Computed values

Formula; Case; Theory; Remark; ⁷¹Ga quadrupolar coupling constant C_Q [MHz]; EFG asymmetry parameter η
melt-quenched amorphous InGaZnO4 (quench rate 270 K/ps); "Ga atom (neighbours O at 1.87, 1.88 and 1.91 Å; H at 1.52 Å; nearest metal Ga at 2.89 Å; 1.52 Å from the defect) at interstitial H (charge -1; as H on metal; nearest metals Ga at 1.5 Å, Zn at 2.5 Å, In at 2.6 Å, Zn at 2.9 Å and In at 3.3 Å)"; r²SCAN; "such values missed their lab check; a learned potential made the glass; usually not the lowest form at this charge"; -35.7; 0.54